Relaxed structures from a DFT study of interstitial H near the interface of Si2N2O on Si(001)

They can include metastable forms and reference structures, such as a clean host or a free molecule. Learned potentials proposed many of the starting structures, and made any amorphous part.

A periodic cell (H9N50O25Si161, charge -1), relaxed in r2SCAN:
245
Lattice="11.5491 0 0 0 11.5491 0 -0.0578 0.2343 28.0609" pbc="T T T"
O 7.365 7.463 0.115
N 11.339 0.224 0.171
N 3.511 3.348 0.366
Si 9.51 3.9 0.721
Si 6.547 11.489 0.692
Si 1.391 0.343 0.894
Si 5.11 3.703 0.933
Si 5.891 7.638 0.852
Si 1.383 7.778 0.892
Si 9.713 0.092 0.986
Si 10.492 7.806 0.987
Si 2.08 4.03 1.141
Si 1.906 9.814 2.038
Si 5.819 1.814 2.12
Si 9.629 5.869 2.071
Si 5.965 9.643 2.102
Si 5.579 5.721 2.182
Si 9.531 2.057 2.255
Si 9.765 9.669 2.252
Si 1.675 2.093 2.414
Si 1.922 5.99 2.359
Si 7.644 5.819 3.437
Si 3.899 9.758 3.381
Si 3.806 1.918 3.49
Si 7.629 1.99 3.598
Si 11.474 5.781 3.595
Si 7.79 9.616 3.57
Si 0.098 9.749 3.617
Si 11.363 2.043 3.745
Si 3.822 5.932 3.689
Si 3.822 0.045 4.888
Si 3.824 3.885 4.869
Si 7.665 3.944 4.893
Si 7.678 7.703 4.912
Si 11.53 7.768 4.919
Si 3.859 7.897 4.917
Si 7.693 11.58 4.913
Si 11.507 0.076 5.015
Si 11.47 3.952 5.048
Si 5.734 3.94 6.245
Si 1.918 0.072 6.3
Si 5.749 0.061 6.257
Si 1.919 3.898 6.274
Si 9.533 3.941 6.334
Si 1.917 7.786 6.277
Si 5.761 7.803 6.298
Si 9.597 7.751 6.298
Si 9.571 11.596 6.337
Si 5.746 2.012 7.606
Si 1.924 5.829 7.619
Si 5.718 5.842 7.635
Si 1.908 2 7.654
Si 9.566 2 7.665
Si 9.572 5.842 7.69
Si 1.885 9.699 7.661
Si 5.748 9.724 7.664
Si 9.562 9.676 7.688
Si 3.833 2.026 8.996
Si 7.638 2.01 9.012
Si 11.512 2.003 8.998
Si -0.01 5.801 8.986
Si 3.809 5.819 9.019
Si 7.63 5.835 9.023
Si 3.815 9.715 9.024
Si 11.514 9.689 9.025
Si 7.64 9.722 9.056
Si 11.526 7.72 10.328
Si 3.805 7.755 10.339
Si 3.818 0.129 10.369
Si 7.636 0.123 10.405
Si 11.51 0.095 10.364
Si 3.798 3.906 10.423
Si 7.636 3.907 10.411
Si 11.521 3.901 10.403
Si 7.614 7.761 10.357
Si 9.577 7.728 11.636
Si 9.587 0.108 11.724
Si 1.891 0.164 11.723
Si 5.698 7.73 11.721
Si 1.891 7.75 11.695
Si 5.707 0.133 11.777
Si 1.871 3.897 11.82
Si 5.714 3.887 11.799
Si 9.581 3.894 11.763
Si 1.868 9.735 12.943
Si 9.574 9.657 12.942
Si 5.666 9.684 12.997
Si 5.716 5.819 13.13
Si 1.901 5.867 13.126
Si 9.543 5.859 13.06
Si 9.623 1.982 13.176
Si 1.861 1.995 13.265
Si 5.695 2.015 13.262
Si 7.631 9.566 14.232
Si 3.731 9.713 14.33
Si 11.5 9.826 14.253
Si 11.462 5.986 14.387
Si 7.705 1.931 14.539
Si 3.826 5.799 14.539
Si 7.649 5.786 14.48
Si 3.761 1.983 14.71
Si 11.478 2.032 14.685
Si 11.495 8.002 15.644
Si 7.593 11.377 15.649
Si 3.749 7.823 15.72
Si 7.57 7.762 15.745
Si -0.017 4.182 15.844
Si 7.804 3.89 15.903
Si 3.696 11.447 15.911
Si 11.364 11.482 15.907
Si 3.788 3.986 16.116
Si 9.54 8.227 16.911
Si 5.76 10.716 16.934
Si 1.813 7.908 17.065
Si 5.621 8.198 17.07
Si 5.9 3.632 17.245
Si 9.334 11.13 17.178
Si 9.721 4.418 17.316
Si 1.766 4.656 17.344
Si 1.685 11.203 17.302
N 1.812 9.481 17.949
O 9.303 1.014 18.027
N 1.667 6.331 18.005
N 9.096 9.588 18.062
H 3.533 11.446 18.093
N 6.131 2.161 18.278
H 10.04 3.348 18.284
O 5.321 7.257 18.425
O 1.407 3.587 18.537
Si 9.772 6.58 18.459
N 1.429 0.721 18.607
N 6.319 4.673 18.63
Si 6.172 0.468 18.821
N 8.262 7.144 19.094
Si 1.588 2.192 19.382
Si 5.497 5.961 19.409
Si 3.356 0.302 19.507
Si 8.876 1.46 19.515
Si 6.641 3.246 19.524
Si 8.306 8.838 19.494
N 11.026 7.038 19.637
Si 1.131 6.57 19.671
Si 1.635 9.479 19.657
N 3.287 2.039 19.779
N 7.56 0.451 19.919
N 4.087 5.124 19.936
H 7.918 6.657 19.916
N 4.971 11.307 19.853
N 8.235 3.009 20.016
O 6.837 9.369 19.974
O 0.069 9.65 20.067
N 2.123 7.928 20.306
O 10.134 1.194 20.492
Si 4.054 3.358 20.544
N 2.53 10.662 20.509
Si 10.853 8.38 20.726
O 5.642 3.072 20.81
N 1.35 5.348 20.799
O 6.25 6.451 20.831
Si 5.575 10.034 20.842
N 0.783 2.527 20.964
N 9.236 8.755 20.957
Si 3.025 5.453 21.221
N 4.758 8.599 21.471
Si 7.563 0.307 21.636
Si 10.848 2.095 21.635
Si 8.422 3.248 21.729
N 3.063 3.842 21.822
Si 1.344 3.923 21.771
Si 3.095 8.13 21.771
O 10.024 3.513 21.856
Si 5.927 7.441 22.11
N 6.157 11.063 22.134
H 7.629 4.388 22.171
O -0.016 8.147 22.186
Si 2.458 10.808 22.185
N 8.816 10.962 22.353
N 8.071 1.747 22.538
N 3.097 6.575 22.492
Si 8.716 9.277 22.495
O 3.682 11.691 22.686
N 7.205 8.444 22.762
O 1.127 11.464 22.791
N 2.564 9.277 22.913
Si 5.178 0.295 23.254
N 10.786 1.431 23.255
Si 9.186 0.7 23.439
N 5.222 2.006 23.42
H 6.094 2.515 23.398
N 0.841 4.268 23.45
N 5.407 6.38 23.477
H 6.802 8.801 23.63
Si 11.116 8.046 23.745
Si 0.855 1.074 23.887
O 7.966 6.029 23.884
N 9.756 9.095 23.937
N 2.249 2.103 23.972
Si 3.797 5.969 23.975
N 10.545 6.475 23.95
Si 3.922 2.601 24.3
N 3.529 4.305 24.413
Si 11.342 5.09 24.444
Si 1.931 3.657 24.647
Si 6.542 5.948 24.623
Si 2.205 9.361 24.573
Si 9.229 5.917 24.84
N 0.911 8.204 24.82
H 1.788 10.687 24.914
N 5.377 11.34 24.869
N 8.537 11.537 24.922
N 9.899 4.329 25.032
O 6.556 4.447 25.239
H 5.149 10.405 25.177
Si 9.23 10.008 25.294
N 3.224 6.759 25.411
O 0.595 0.702 25.457
O 3.477 9.28 25.664
O 6.454 7.087 25.793
N 0.649 5.564 25.912
Si 1.528 6.988 25.873
N 4.153 2.1 25.989
Si 5.417 0.971 26.096
O 8.104 9.169 26.133
N 6.876 1.935 26.163
N 9.804 1.715 26.33
N 1.654 3.266 26.325
O 8.934 6.657 26.261
O 10.442 10.471 26.292
Si 8.267 0.956 26.376
Si 10.999 0.462 26.541
Si 9.78 3.408 26.454
Si 6.889 3.603 26.608
Si 7.72 7.682 26.618
Si 3.571 7.953 26.616
Si 2.954 2.454 27.144
Si 0.804 4.428 27.257
N 8.387 3.865 27.37
N 2.014 7.701 27.379
O 5.436 11.668 27.496
O 5.809 4.226 27.6
H 10.025 8.187 27.639
N 10.807 3.951 27.71
O 4.736 8.06 27.703
O 2.411 1.035 27.791
N 8.147 0.274 28.018

A periodic cell (H9N50O25Si161, net moment 1 μB), relaxed in r2SCAN:
245
Lattice="11.5491 0 0 0 11.5491 0 -0.0578 0.2343 28.0609" pbc="T T T"
O 7.342 7.475 0.118
N 11.333 0.231 0.167
N 3.506 3.365 0.371
Si 9.495 3.903 0.735
Si 6.527 11.496 0.669
Si 5.863 7.672 0.839
Si 1.385 0.36 0.893
Si 5.108 3.724 0.93
Si 1.393 7.818 0.884
Si 9.706 0.103 0.992
Si 10.496 7.819 0.98
Si 2.081 4.044 1.165
Si 1.904 9.838 2.048
Si 5.812 1.826 2.107
Si 9.629 5.883 2.073
Si 5.957 9.663 2.102
Si 5.569 5.746 2.171
Si 9.528 2.064 2.268
Si 9.764 9.677 2.252
Si 1.673 2.103 2.424
Si 1.929 6.02 2.354
Si 7.641 5.837 3.433
Si 3.9 9.771 3.387
Si 3.809 1.927 3.491
Si 7.622 1.995 3.6
Si 11.48 5.797 3.594
Si 7.789 9.626 3.568
Si 0.096 9.761 3.622
Si 3.824 5.946 3.692
Si 11.362 2.055 3.757
Si 3.83 0.056 4.892
Si 3.832 3.896 4.87
Si 7.669 3.957 4.894
Si 7.685 7.714 4.918
Si -0.01 7.779 4.925
Si 3.87 7.908 4.922
Si 7.699 11.586 4.918
Si 11.513 0.085 5.023
Si 11.48 3.969 5.054
Si 1.929 0.077 6.303
Si 5.757 0.063 6.262
Si 9.579 0.054 6.345
Si 1.932 3.907 6.28
Si 5.741 3.949 6.252
Si 9.542 3.957 6.345
Si 1.929 7.795 6.282
Si 5.771 7.81 6.307
Si 9.608 7.76 6.307
Si 5.759 2.015 7.607
Si 1.948 5.838 7.626
Si 5.733 5.85 7.647
Si 1.925 2.003 7.656
Si 9.581 2.007 7.671
Si 9.593 5.858 7.713
Si 1.905 9.706 7.667
Si 5.761 9.729 7.675
Si 9.578 9.683 7.7
Si -0.015 2.004 9.002
Si 3.85 2.023 9.001
Si 7.649 2.004 9.013
Si 0.028 5.814 9.006
Si 3.827 5.832 9.038
Si 7.643 5.846 9.041
Si -0.012 9.696 9.033
Si 3.832 9.72 9.038
Si 7.654 9.723 9.067
Si -0.009 0.098 10.376
Si 3.841 0.131 10.384
Si 7.647 0.119 10.419
Si 0.014 3.898 10.408
Si 3.827 3.904 10.423
Si 7.663 3.9 10.404
Si 0.026 7.739 10.353
Si 3.827 7.769 10.367
Si 7.617 7.774 10.384
Si 9.606 7.711 11.624
Si 1.921 0.165 11.746
Si 9.615 3.868 11.744
Si 9.61 11.642 11.72
Si 5.722 0.123 11.803
Si 1.915 3.889 11.835
Si 5.747 3.892 11.792
Si 1.935 7.791 11.755
Si 5.702 7.769 11.771
Si 9.586 9.633 12.924
Si 9.559 5.828 13.027
Si 1.903 9.783 13.04
Si 5.738 5.819 13.124
Si 1.929 5.865 13.129
Si 5.617 9.718 13.096
Si 9.679 1.963 13.169
Si 1.928 1.984 13.297
Si 5.75 2.023 13.256
Si 7.652 9.544 14.209
Si 11.485 9.803 14.268
Si 11.467 5.925 14.354
Si 7.764 1.939 14.523
Si 3.853 5.814 14.533
Si 7.678 5.767 14.456
Si 3.672 9.837 14.581
Si -0.018 2.006 14.694
Si 3.854 2.033 14.742
Si 11.489 7.924 15.599
Si 7.768 11.373 15.591
Si 7.604 7.734 15.722
Si -0.016 4.143 15.848
Si 3.757 7.812 15.752
Si 7.828 3.886 15.891
Si 11.417 11.463 15.938
Si 3.802 4.015 16.131
Si 4.078 11.64 16.156
Si 9.558 8.195 16.902
Si 1.834 10.618 16.887
Si 6.047 10.633 16.934
Si 1.784 7.699 17.024
Si 5.664 8.137 17.062
Si 5.916 3.634 17.215
Si 9.408 11.115 17.218
Si 9.721 4.399 17.323
Si 1.749 4.596 17.356
N 3.006 11.674 17.601
N 1.713 9.224 17.919
N 1.63 6.237 18.027
O 9.341 0.989 18.081
N 9.118 9.566 18.058
N 6.135 2.134 18.225
H 10.017 3.329 18.3
O 5.335 7.225 18.423
Si 9.758 6.558 18.459
O 1.347 3.606 18.595
N 6.304 4.643 18.629
Si 6.257 0.448 18.749
H 0.731 1.172 18.954
N 8.251 7.132 19.091
Si 3.397 0.287 19.312
Si 5.482 5.927 19.405
Si 8.874 1.477 19.55
Si 6.596 3.204 19.505
Si 8.303 8.826 19.482
Si 1.423 2.31 19.569
N 11.005 7.02 19.643
Si 1.586 9.419 19.603
N 4.945 11.24 19.64
N 3.129 1.974 19.748
Si 1.105 6.549 19.683
N 7.559 0.455 19.924
N 4.058 5.091 19.911
H 7.898 6.648 19.912
O 6.826 9.368 19.932
N 8.181 3.009 20.039
O 0.039 9.632 20.051
N 2.11 7.917 20.29
N 2.388 10.782 20.288
O 10.12 1.26 20.55
Si 3.966 3.309 20.502
O 5.541 2.961 20.732
Si 10.82 8.363 20.726
N 1.339 5.375 20.845
O 6.217 6.431 20.829
Si 5.545 10.022 20.76
N 9.21 8.762 20.956
N 0.695 2.636 21.116
Si 3.031 5.45 21.217
N 4.734 8.6 21.413
Si 7.517 0.309 21.635
Si 10.751 2.175 21.738
Si 3.077 8.132 21.739
Si 8.311 3.257 21.759
N 3.035 3.832 21.812
O 9.899 3.57 21.942
Si 1.319 4.005 21.878
Si 2.377 10.889 22.023
N 6.067 11.093 22.031
Si 5.9 7.442 22.097
H 7.449 4.358 22.172
O -0.044 8.138 22.178
N 8.754 10.967 22.367
O 3.626 0.214 22.484
N 3.103 6.59 22.481
Si 8.685 9.281 22.497
N 8.005 1.741 22.555
N 7.169 8.456 22.747
O 1.076 11.547 22.693
N 2.513 9.357 22.777
Si 5.088 0.329 23.164
N 10.72 1.451 23.311
N 5.167 2.034 23.368
H 6.065 2.494 23.431
Si 9.122 0.7 23.467
N 0.839 4.341 23.526
N 5.393 6.39 23.472
H 6.779 8.779 23.635
Si 11.099 8.066 23.743
Si 0.822 1.085 23.881
O 7.955 6.036 23.875
N 9.736 9.113 23.929
N 2.214 2.123 23.975
Si 3.787 5.984 23.984
N 10.529 6.505 23.991
Si 3.898 2.619 24.295
N 3.515 4.319 24.407
Si 11.336 5.146 24.529
Si 2.208 9.403 24.469
Si 6.531 5.953 24.618
Si 1.923 3.67 24.684
N 0.936 8.235 24.763
H 1.818 10.739 24.808
N 5.288 11.375 24.78
Si 9.204 5.924 24.852
N 8.491 11.532 24.939
N 9.898 4.351 25.062
H 5.128 10.422 25.082
O 6.553 4.451 25.23
Si 9.205 10.011 25.3
O 0.586 0.683 25.447
N 3.213 6.769 25.417
O 3.492 9.286 25.539
O 6.43 7.093 25.785
Si 1.525 7.044 25.88
N 4.137 2.116 25.979
N 0.622 5.638 25.989
Si 5.397 0.973 26.053
N 6.857 1.938 26.139
O 8.082 9.164 26.127
N 9.794 1.714 26.32
N 1.639 3.303 26.347
O 8.896 6.65 26.275
O 10.423 10.474 26.286
Si 8.25 0.966 26.387
Si 10.988 0.462 26.539
Si 9.773 3.407 26.471
Si 6.877 3.605 26.605
Si 7.69 7.684 26.623
Si 3.575 8.013 26.575
Si 2.949 2.476 27.153
Si 0.789 4.46 27.298
N 8.372 3.85 27.38
N 2.021 7.804 27.354
O 5.45 11.642 27.437
O 5.794 4.236 27.586
H 10.02 8.194 27.633
N 10.797 3.946 27.728
O 4.739 8.139 27.661
O 2.403 1.054 27.786
N 8.137 0.29 28.023

A periodic cell (H9N50O25Si161, charge -1), relaxed in r2SCAN:
245
Lattice="11.5491 0 0 0 11.5491 0 -0.0578 0.2343 28.0609" pbc="T T T"
O 7.347 7.47 0.111
N 11.342 0.226 0.158
N 3.515 3.361 0.36
Si 9.505 3.898 0.731
Si 6.534 11.492 0.664
Si 5.867 7.668 0.832
Si 1.395 0.354 0.886
Si 5.116 3.719 0.925
Si 1.401 7.812 0.875
Si 9.716 0.099 0.986
Si 10.505 7.814 0.975
Si 2.09 4.039 1.157
Si 1.912 9.833 2.041
Si 5.821 1.823 2.104
Si 9.638 5.878 2.068
Si 5.964 9.659 2.096
Si 5.577 5.742 2.166
Si 9.773 9.674 2.247
Si 9.538 2.059 2.263
Si 1.939 6.016 2.345
Si 1.683 2.097 2.416
Si 7.649 5.834 3.429
Si 3.906 9.768 3.383
Si 3.817 1.925 3.489
Si 7.631 1.992 3.597
Si 11.49 5.794 3.588
Si 7.796 9.623 3.564
Si 0.105 9.757 3.617
Si 3.831 5.943 3.687
Si 11.374 2.05 3.751
Si 3.838 0.053 4.89
Si 3.84 3.894 4.869
Si 7.678 3.955 4.892
Si 7.693 7.712 4.915
Si -0.002 7.776 4.922
Si 3.877 7.905 4.919
Si 7.706 11.582 4.916
Si 11.522 0.081 5.019
Si 11.492 3.965 5.046
Si 1.937 0.074 6.303
Si 5.764 0.059 6.262
Si 1.939 3.905 6.281
Si 5.748 3.946 6.251
Si 9.556 3.954 6.338
Si 1.938 7.792 6.281
Si 5.777 7.809 6.306
Si 9.617 7.759 6.304
Si 9.588 11.599 6.343
Si 5.766 2.012 7.606
Si 1.957 5.837 7.628
Si 5.74 5.848 7.645
Si 1.934 2.001 7.658
Si 9.591 2.005 7.666
Si 9.605 5.854 7.705
Si 1.913 9.703 7.668
Si 5.766 9.725 7.677
Si 9.584 9.681 7.702
Si -0.008 2.001 9.004
Si 3.858 2.016 9.005
Si 7.66 2 9.008
Si 0.036 5.817 9.008
Si 3.836 5.834 9.043
Si 7.655 5.846 9.029
Si -0.004 9.696 9.035
Si 3.837 9.717 9.045
Si 7.661 9.721 9.07
Si 0.001 0.096 10.381
Si 3.855 0.126 10.394
Si 7.647 0.122 10.421
Si 0.025 3.898 10.407
Si 3.836 3.901 10.423
Si 7.673 3.901 10.391
Si 0.036 7.74 10.361
Si 3.842 7.769 10.377
Si 7.617 7.766 10.379
Si 9.607 7.711 11.618
Si 9.621 3.864 11.736
Si 9.611 11.634 11.715
Si 1.932 0.162 11.754
Si 1.924 3.887 11.837
Si 5.761 3.893 11.784
Si 1.947 7.801 11.765
Si 5.718 7.804 11.781
Si 5.735 11.642 11.814
Si 9.557 9.627 12.928
Si 9.562 5.825 13.018
Si 5.746 5.831 13.105
Si 1.935 5.866 13.127
Si 5.516 9.722 13.147
Si 1.867 9.791 13.057
Si 5.766 2.019 13.238
Si 9.692 1.959 13.159
Si 1.937 1.984 13.306
Si 7.602 9.547 14.171
Si 11.469 5.924 14.348
Si 11.444 9.816 14.269
Si 7.679 5.77 14.449
Si 7.775 1.931 14.512
Si 3.866 5.824 14.523
Si -0.019 1.986 14.698
Si 3.885 2.048 14.739
Si 3.431 9.888 14.79
Si 11.504 7.925 15.587
Si 7.792 11.359 15.57
Si 7.611 7.747 15.704
Si -0.015 4.132 15.833
Si 3.76 7.803 15.763
Si 7.831 3.881 15.876
Si 11.448 11.461 15.964
Si 3.806 4.026 16.12
Si 4.151 0.149 16.172
Si 1.908 10.515 16.773
Si 9.569 8.196 16.886
Si 6.082 10.634 16.921
Si 1.794 7.673 17.025
Si 5.674 8.141 17.055
Si 5.921 3.628 17.204
Si 9.427 11.119 17.197
Si 9.723 4.397 17.307
Si 1.746 4.582 17.344
N 3.027 11.624 17.565
N 1.712 9.193 17.914
N 1.618 6.212 18.029
N 9.129 9.568 18.049
O 9.334 0.991 18.072
N 6.144 2.131 18.222
H 10.011 3.332 18.293
Si 9.76 6.557 18.442
O 5.347 7.223 18.421
O 1.348 3.587 18.585
N 6.314 4.637 18.623
Si 6.268 0.44 18.735
H 0.734 1.15 18.944
N 8.255 7.133 19.081
Si 3.397 0.262 19.266
Si 5.487 5.92 19.393
Si 8.875 1.472 19.54
Si 6.601 3.2 19.497
Si 8.312 8.827 19.464
Si 1.428 2.289 19.551
N 11.003 7.011 19.64
Si 1.585 9.407 19.583
N 4.951 11.234 19.628
N 3.135 1.954 19.727
Si 1.101 6.536 19.676
N 7.561 0.453 19.924
N 4.062 5.082 19.898
H 7.903 6.65 19.902
O 6.835 9.363 19.929
N 8.186 3.004 20.039
O 0.044 9.628 20.055
N 2.107 7.904 20.286
N 2.397 10.767 20.271
O 10.12 1.249 20.545
Si 3.968 3.293 20.481
O 5.543 2.955 20.725
Si 10.823 8.356 20.716
Si 5.548 10.019 20.742
N 1.34 5.363 20.841
O 6.219 6.42 20.825
N 9.214 8.758 20.947
N 0.702 2.619 21.105
Si 3.035 5.437 21.203
N 4.738 8.594 21.403
Si 7.52 0.303 21.629
Si 10.758 2.163 21.727
Si 3.08 8.121 21.723
Si 8.318 3.248 21.754
N 3.041 3.817 21.797
O 9.907 3.558 21.94
Si 1.325 3.99 21.864
Si 2.384 10.878 22.001
N 6.071 11.083 22.024
Si 5.904 7.437 22.084
H 7.46 4.35 22.174
O -0.043 8.127 22.171
N 8.755 10.959 22.365
O 3.628 0.2 22.483
N 3.111 6.578 22.469
Si 8.689 9.273 22.485
N 8.008 1.734 22.554
N 7.174 8.447 22.741
O 1.084 11.536 22.681
N 2.516 9.346 22.764
Si 5.092 0.317 23.154
N 10.727 1.438 23.303
N 5.173 2.021 23.361
H 6.07 2.484 23.408
Si 9.127 0.692 23.459
N 0.844 4.327 23.516
N 5.4 6.385 23.466
H 6.78 8.777 23.623
Si 11.104 8.058 23.733
Si 0.829 1.073 23.869
O 7.963 6.031 23.871
N 9.741 9.105 23.922
N 2.221 2.111 23.968
Si 3.793 5.975 23.971
N 10.536 6.497 23.987
Si 3.904 2.61 24.283
N 3.52 4.309 24.396
Si 11.344 5.136 24.518
Si 2.215 9.393 24.453
Si 6.537 5.949 24.61
Si 1.929 3.659 24.673
Si 9.212 5.916 24.847
N 0.942 8.227 24.754
H 1.825 10.728 24.797
N 5.296 11.367 24.774
N 8.498 11.525 24.935
N 9.905 4.343 25.057
H 5.136 10.416 25.077
O 6.561 4.447 25.225
Si 9.212 10.004 25.292
O 0.593 0.673 25.437
N 3.22 6.759 25.408
O 3.499 9.276 25.526
O 6.438 7.087 25.78
Si 1.532 7.036 25.87
Si 5.405 0.968 26.044
N 4.145 2.11 25.969
N 0.628 5.63 25.98
N 6.867 1.933 26.131
O 8.09 9.158 26.122
N 9.802 1.708 26.313
N 1.647 3.296 26.338
O 8.903 6.643 26.271
O 10.43 10.466 26.278
Si 8.258 0.96 26.381
Si 10.996 0.454 26.531
Si 9.781 3.401 26.466
Si 6.886 3.6 26.598
Si 7.698 7.677 26.617
Si 3.582 8.005 26.563
Si 2.958 2.471 27.144
Si 0.798 4.454 27.289
N 2.028 7.798 27.344
N 8.381 3.843 27.374
O 5.459 11.64 27.43
O 5.803 4.23 27.58
H 10.027 8.191 27.629
N 10.806 3.94 27.721
O 4.744 8.133 27.651
O 2.412 1.049 27.776
N 8.145 0.285 28.016

A periodic cell (H9N50O25Si161, charge -1), relaxed in r2SCAN:
245
Lattice="11.5491 0 0 0 11.5491 0 -0.0578 0.2343 28.0609" pbc="T T T"
O 7.358 7.465 0.114
N 11.329 0.223 0.169
N 3.507 3.342 0.36
Si 9.501 3.899 0.726
Si 6.535 11.485 0.677
Si 1.384 0.342 0.889
Si 5.106 3.702 0.926
Si 5.887 7.637 0.856
Si 1.386 7.782 0.896
Si 9.703 0.093 0.986
Si 10.493 7.807 0.984
Si 2.081 4.027 1.145
Si 1.906 9.818 2.037
Si 5.817 1.812 2.109
Si 9.632 5.87 2.072
Si 5.962 9.645 2.098
Si 5.582 5.717 2.182
Si 9.764 9.67 2.249
Si 9.529 2.056 2.256
Si 1.676 2.09 2.413
Si 1.929 5.991 2.358
Si 7.648 5.82 3.437
Si 3.901 9.761 3.38
Si 3.81 1.918 3.486
Si 7.627 1.989 3.594
Si 11.481 5.782 3.593
Si 7.79 9.618 3.566
Si 0.099 9.752 3.614
Si 11.365 2.044 3.744
Si 3.828 5.933 3.69
Si 3.832 0.048 4.887
Si 3.834 3.885 4.867
Si 7.673 3.943 4.89
Si 7.686 7.705 4.91
Si -0.01 7.77 4.915
Si 3.869 7.9 4.915
Si 7.7 11.58 4.911
Si 11.515 0.077 5.014
Si 11.48 3.953 5.045
Si 5.745 3.941 6.244
Si 1.929 0.074 6.297
Si 5.76 0.062 6.258
Si 1.931 3.899 6.271
Si 9.544 3.943 6.331
Si 1.928 7.789 6.273
Si 5.772 7.806 6.298
Si 9.608 7.754 6.293
Si 9.58 11.598 6.335
Si 5.763 2.015 7.606
Si 1.943 5.831 7.613
Si 5.736 5.844 7.633
Si 1.924 2.002 7.652
Si 9.582 2.002 7.663
Si 9.59 5.846 7.685
Si 1.902 9.701 7.658
Si 5.764 9.725 7.666
Si 9.578 9.678 7.685
Si -0.019 2.006 8.995
Si 3.85 2.028 8.994
Si 7.657 2.015 9.011
Si 0.012 5.805 8.981
Si 3.828 5.822 9.016
Si 7.652 5.841 9.019
Si -0.018 9.693 9.021
Si 3.832 9.717 9.024
Si 7.66 9.725 9.057
Si 0.005 7.724 10.323
Si 3.828 7.756 10.338
Si -0.016 0.098 10.362
Si 3.839 0.131 10.367
Si 7.661 0.127 10.405
Si -0.003 3.904 10.397
Si 3.82 3.909 10.419
Si 7.666 3.914 10.407
Si 7.641 7.764 10.358
Si 9.609 7.728 11.633
Si 9.614 0.111 11.724
Si 1.914 0.167 11.722
Si 5.723 7.738 11.719
Si 1.918 7.758 11.697
Si 5.731 0.138 11.773
Si 1.895 3.898 11.818
Si 5.742 3.897 11.788
Si 9.613 3.893 11.761
Si 1.902 9.742 12.949
Si 9.62 9.656 12.937
Si 5.691 9.692 12.998
Si 5.738 5.825 13.124
Si 1.918 5.87 13.123
Si 9.578 5.859 13.057
Si 5.731 2.029 13.248
Si 9.674 1.984 13.18
Si 1.887 1.998 13.264
Si 7.67 9.559 14.212
Si 3.761 9.742 14.345
Si -0.01 9.836 14.261
Si 11.489 5.982 14.402
Si 7.746 1.935 14.521
Si 3.842 5.82 14.529
Si 7.677 5.784 14.465
Si -0.028 1.997 14.709
Si 3.801 2.005 14.692
Si -0.023 8.009 15.646
Si 7.675 11.376 15.618
Si 3.759 7.841 15.716
Si 7.597 7.755 15.73
Si 7.828 3.89 15.888
Si 0.013 4.167 15.855
Si 3.771 11.495 15.915
Si -0.009 11.444 15.959
Si 3.795 4.007 16.1
Si 9.564 8.218 16.901
Si 5.831 10.696 16.874
Si 5.642 8.178 17.048
Si 1.834 7.946 17.082
Si 5.905 3.638 17.201
Si 9.411 11.11 17.155
Si 9.737 4.411 17.314
Si 1.784 4.704 17.355
Si 1.952 11.312 17.532
O 9.346 0.989 18.041
N 1.681 6.368 18.015
N 1.874 9.48 17.994
N 9.112 9.578 18.052
N 6.117 2.145 18.219
H 11.49 1.024 18.287
H 10.034 3.344 18.297
O 5.322 7.241 18.407
N 0.94 1 18.472
Si 9.774 6.571 18.453
O 1.442 3.72 18.621
N 6.293 4.653 18.614
Si 6.184 0.448 18.727
N 8.26 7.136 19.079
Si 3.337 0.208 19.42
Si 1.494 2.299 19.427
Si 5.473 5.941 19.39
Si 8.845 1.458 19.506
Si 6.589 3.213 19.49
Si 8.307 8.83 19.472
N 11.015 7.028 19.644
N 3.173 1.969 19.736
Si 1.124 6.577 19.679
Si 1.631 9.457 19.678
N 4.931 11.211 19.67
N 7.526 0.442 19.883
N 4.06 5.099 19.916
H 7.902 6.648 19.894
O 6.829 9.351 19.948
N 8.18 2.998 20.005
O 0.055 9.637 20.053
N 2.107 7.923 20.337
O 10.092 1.22 20.508
Si 3.975 3.306 20.492
N 2.463 10.694 20.523
O 5.557 2.984 20.741
Si 10.838 8.374 20.725
N 1.335 5.379 20.832
O 6.223 6.433 20.816
Si 5.54 10.002 20.768
N 9.221 8.757 20.949
N 0.705 2.594 20.995
Si 3.022 5.44 21.216
N 4.735 8.584 21.437
Si 7.51 0.301 21.601
Si 10.777 2.138 21.661
Si 8.338 3.246 21.718
N 3.027 3.817 21.797
Si 1.309 3.965 21.802
Si 3.08 8.121 21.785
O 9.931 3.539 21.882
N 6.068 11.085 22.037
H 7.505 4.363 22.148
Si 5.906 7.43 22.092
O -0.032 8.159 22.191
Si 2.414 10.818 22.198
N 8.746 10.958 22.347
N 8.01 1.736 22.519
N 3.1 6.562 22.492
Si 8.688 9.272 22.484
N 7.177 8.442 22.745
O 3.626 11.72 22.692
O 1.074 11.452 22.81
N 2.566 9.283 22.92
Si 5.138 0.301 23.216
N 10.732 1.44 23.26
Si 9.129 0.698 23.428
N 5.189 2.01 23.392
H 6.065 2.512 23.406
N 0.823 4.295 23.473
N 5.398 6.377 23.471
H 6.782 8.777 23.625
Si 11.103 8.064 23.75
Si 0.81 1.081 23.887
O 7.959 6.034 23.874
N 9.734 9.108 23.927
N 2.206 2.111 23.964
Si 3.79 5.963 23.978
N 10.534 6.494 23.967
Si 3.889 2.592 24.282
N 3.512 4.298 24.401
Si 11.33 5.114 24.473
Si 6.535 5.952 24.616
Si 2.208 9.37 24.583
Si 1.913 3.661 24.654
Si 9.214 5.925 24.841
N 0.903 8.22 24.824
N 5.382 11.344 24.826
H 1.804 10.702 24.923
N 8.51 11.543 24.92
N 9.889 4.342 25.042
H 5.187 10.4 25.135
O 6.555 4.451 25.233
Si 9.207 10.015 25.289
N 3.214 6.758 25.411
O 0.572 0.704 25.455
O 3.485 9.278 25.664
O 6.44 7.092 25.785
N 0.634 5.583 25.937
Si 1.519 7.001 25.88
N 4.131 2.085 25.968
Si 5.409 0.967 26.069
O 8.083 9.173 26.126
N 6.861 1.94 26.152
N 9.789 1.719 26.329
N 1.643 3.274 26.329
O 8.914 6.662 26.262
O 10.417 10.475 26.287
Si 8.252 0.963 26.375
Si 10.98 0.464 26.542
Si 9.769 3.412 26.459
Si 6.88 3.608 26.605
Si 7.702 7.687 26.616
Si 3.571 7.952 26.617
Si 2.946 2.451 27.138
Si 0.795 4.433 27.27
N 8.375 3.865 27.375
N 2.015 7.713 27.38
O 5.437 11.656 27.466
O 5.793 4.232 27.587
H 10.027 8.185 27.635
N 10.798 3.948 27.714
O 4.733 8.053 27.704
O 2.4 1.033 27.781
N 8.137 0.277 28.014
